Simulation summary

When BrClSr (space group #62) is calculated with r2SCAN meta-GGA, the calculated smallest direct band-gap energy Eg,dir is 5.24 eV.
When Al17Ga3Mo2NbTc (space group #149) is calculated with r2SCAN meta-GGA, the formation energy per atom is -0.25 eV atom⁻¹.
We ran r2SCAN meta-GGA on ordered NiGe0.5Si0.5 (space group #11) and found that its spin polarization of the current (negative for minority spin) is 0.00 %, its minimum plasma frequency over all directions is 4.73 eV, its largest principal value of the plasma frequency tensor is 5.55 eV, its ρλ product is 13.0 10⁻¹⁶ Ω m², its resistivity times electron mean free path along the axis where the product is smallest is 11.0 10⁻¹⁶ Ω m² and its resistivity × electron MFP, worst axis is 16.3 10⁻¹⁶ Ω m².
We ran r2SCAN meta-GGA on Ag2Mg5Sb4 (space group #111) and found that its atomic volume is 26.7 Å³/atom.
We ran r2SCAN meta-GGA on a GaN4PSi(101) slab (space group #24) and found that its γ_surf is 2.23 J/m².
When AsCu3Re6S7Te3Zn (space group #161) is calculated with MPB, on r²SCAN with the gap of HSE06, the minimum pitch between two waveguides at 1310 nm is 871 nm.
When Al2N3Y (space group #36) is calculated with r²SCAN, for one domain at 0 K, the absolute value of the piezoelectric charge constant d33 along the c axis is 8.9 pC/N.
We ran r2SCAN meta-GGA on Ac2Hf2O5S2 (space group I4/mmm) and found that its incompressibility is 123 GPa.
We ran r²SCAN+rVV10 on CdRbS3Tl (space group #9) and found that its net magnetic moment μ is 0.00 μB per atom.
When Ca5As3 (space group P63/mcm) is calculated with r2SCAN meta-GGA, the visible light transmittance of a film 10 nm thick is 50 %, the −Re(ε)/Im(ε) at a wavelength of 555 nm is 0.00, the optical reflectivity at a wavelength of 555 nm is 33 % and the absolute reflectance anisotropy between polarizations at 555 nm is 1 points.
As measured, Mg3Sb2 (hexagonal, P-3m1) has a density of 4 g/cm³. When Mg3Sb2 (space group #122) is calculated with r2SCAN meta-GGA, the mass density is 3.57 g cm⁻³ and the E_coh is 2.56 eV atom⁻¹.
We ran r2SCAN meta-GGA on CsGe2Si4Te6Ti6 (space group #69) and found that its mass density is 4.87 g cm⁻³, its energy relative to the most stable decomposition products is 27 meV atom⁻¹, its E_coh is 4.35 eV atom⁻¹ and its density of states at the Fermi energy is 0.32 per eV per atom.
When NiAs-type TeV (space group #194) is calculated with r2SCAN meta-GGA, the highest magnetic moment on any atom is 2.54 μ_B, the magnetization is 0.00 T and the E(lowest non-FM order) − E(FM) is -151 meV per magnetic atom.
When Be4MgSe5 (space group #4) is calculated with r²SCAN+rVV10, the formation energy per atom is -1.01 eV atom⁻¹.
When AgCl (space group #194) is calculated with r2SCAN meta-GGA, the net magnetic moment μ is 0.00 μB per atom.
When AgAs4GaSi2 (space group #7) (temperature: 300, grain: 50) is calculated with Boltzmann equation in r²SCAN, the orientation-averaged phonon thermal conductivity at room temperature from r²SCAN Boltzmann transport calculations is 7.81 W/(m·K), the lattice thermal conductivity along the least conductive direction at room temperature (BTE, r2SCAN) is 7.54 W/(m·K), the max/min LTC anisotropy at room temperature (DFT-r2SCAN + BTE) is 1.10, the mean fractional phonon linewidth at room temperature from r²SCAN Boltzmann transport calculations is 0.81 %, the off-diagonal share of the lattice thermal conductivity at room temperature from r2SCAN Boltzmann transport is 1.18 % and the r2SCAN orientationally averaged lattice thermal conductivity κ_lat for 50 nm grains at room temperature is 2.3 W/(m·K).
When C6Na (space group #191) is calculated with r2SCAN meta-GGA, the line resistivity at 8 nm linewidth and 300 K (square cross-section, r2SCAN) is 13.5 micro-ohm cm.
We ran r²SCAN+rVV10 on Cs2IIn2Sb2 (space group #71) and found that its incompressibility is 16 GPa.
When BeMgS2 (space group #122) is calculated with HSE06 hybrid DFT, the calculated smallest direct band-gap energy Eg,dir is 4.16 eV, the mass density is 2.24 g cm⁻³ and the energy relative to the most stable decomposition products is 59 meV atom⁻¹.
We ran r²SCAN+rVV10 on ordered Hg0.5Zn0.5Se (space group #122) and found that its net magnetic moment μ is 0.00 μB per atom.
We ran r²SCAN+rVV10 on the (012) surface of Zr3TiO8 (space group P21/c) and found that its γ_surf is 1.57 J/m².
We ran r²SCAN+rVV10 on ordered SnTe0.5Se0.5 (space group #14) and found that its formation energy per atom is -0.36 eV atom⁻¹.
When O12Pb2Si3Te2 (space group #198) is calculated with r2SCAN meta-GGA, the shear modulus is 48 GPa and the Young's modulus of elasticity is 116 GPa.
When the (211) surface of Ru4AlSi3 (space group Im-3m) is calculated with r2SCAN meta-GGA, the work function is 4.61 eV.
We ran r2SCAN meta-GGA on O5SrTi2 (space group #63) and found that its mass density is 4.48 g cm⁻³, its energy relative to the most stable decomposition products is 65 meV atom⁻¹ and its E_coh is 6.51 eV atom⁻¹.
When Ge4SiO4Te2S4 (space group I-4) is calculated with r²SCANh, the calculated energy band gap is 3.19 eV.
We ran r2SCAN meta-GGA on BeRu2Ti (space group #225) and found that its shear modulus is 73 GPa and its Young's modulus of elasticity is 196 GPa.
When Ca5(BO3)3F (space group Cm) is calculated with r2SCAN meta-GGA, the shear modulus is 37 GPa and the Young's modulus of elasticity is 97 GPa.
We ran ensemble Monte Carlo (on r²SCAN's valleys corrected by HSE06) on CuGaS2 (space group #33) (bands: hse06, direction: fastest, kelvin: 300, field: 100, length: 50) and found that its maximum electron drift velocity is 1.74 10⁷ cm/s, its electric field to reach 90% of the maximum electron drift velocity is 25 kV/cm, its threshold field Eth for peak electron velocity is 35 kV/cm, its relative decrease in electron velocity between the peak-velocity field and twice that field is 35 %, its electron drift velocity at 100 kV/cm is 0.85 10⁷ cm/s and its average electron energy at 100 kV/cm is 0.579 eV.
When HgSn4 (space group #191) is calculated with r2SCAN meta-GGA, the formation energy per atom is 0.11 eV atom⁻¹.
We ran r2SCAN meta-GGA on B20 NiSi (space group #198) and found that its λ⟨ω²⟩ (r2SCAN, with any SOC correction) is 128 meV² and its logarithmic average phonon frequency ω_log is 17.1 meV.
When LaB (space group Cmcm) is calculated with r²SCAN+rVV10, the net magnetic moment μ is 0.00 μB per atom.